First-principles data

HSE06 on r²SCAN geometries predicts that an O atom (bonded to 2 In and 1 Zn at 1.91 to 2.16 Å) in melt-quenched amorphous InGaZnO4 (quench rate 270 K/ps) (quenched sample no. 5, free of defects) (remark: such values missed their lab check; a learned potential made the glass) has a C_Q(¹⁷O) of 2.38 MHz.